Calculated properties

Formula & Space group & Case & Functional & Remark & Result \\
\hline
NaBa$_{4}$B$_{3}$N$_{6}$ & #229 & carbon incorporated on the nitrogen sublattice, 1-in-12 replacement & PBEsol & - & net spin moment of the cell 1 μB; largest spin moment on one atom 0.224 μB \\
BaPd$_{2}$S$_{4}$ & #11 & bismuth incorporated on the sulfur sublattice (next to 1 S), 1-in-16 replacement & r2SCAN & - & net spin moment of the cell 1 μB; largest spin moment on one atom 0.256 μB \\
β-InSe & P63/mmc & C substituting for In, 1 in 16 & r2SCAN+D3(BJ) & doubtful: the moment doesn't fit the electron count, so bands are partly filled on this k-mesh & net spin moment of the cell 0.556 μB; largest spin moment on one atom 0.103 μB \\
La$_{2}$Co$_{3}$RuGe$_{4}$ & #115 & neutral germanium-site vacancy (next to 2 Co and 2 Ru), 30-atom supercell & PBEsol & doubtful & net spin moment of the cell 2.347 μB \\
Li$_{2}$CaPbCl$_{6}$ & #146 & cadmium incorporated on the lithium sublattice (site 2 of 2), 1-in-8 replacement & MS0 & - & net spin moment of the cell 0.998 μB; largest spin moment on one atom 0.234 μB \\
TaCoBa$_4$O$_8$ & Cmmm & potassium-for-barium substitution ($\mathrm{K_{Ba}}$) (site 2 of 2), substituted fraction x = 1/12 & PBEsol & - & net spin moment of the cell 1 μB; largest spin moment on one atom 0.224 μB \\
yttrium scandate & #146 & lead incorporated on the scandium sublattice (site 2 of 2), 1-in-8 replacement & LDA & - & net spin moment of the cell 0.998 μB; largest spin moment on one atom 0.200 μB \\
BeZn4Te5 & R3m & Bi substituting for Zn (site 3 of 4), 1 in 16 & vdW-DF2 & doubtful: the moment doesn't fit the electron count, so bands are partly filled on this k-mesh & net spin moment of the cell 0.680 μB; largest spin moment on one atom 0.187 μB \\